[DFT (PBEsol)] trigonal Ta5W2CN6 (P3m1): K0 = 363 GPa
[TM] MoMnIrSi (F-43m), (110) surface, 4.2 Å film (remark: doubtful): WF = 4.62 eV
[DFT (PBEsol)] monoclinic LaRh3 (C2/m), Pt substitutional on Rh (site 3 of 3), 1 in 27: substitution energy E_sub = -0.76 eV
[AM05] tetragonal ZrNbSb (I4/mmm), (001) face, 22.3 Å film: WF = 3.10 eV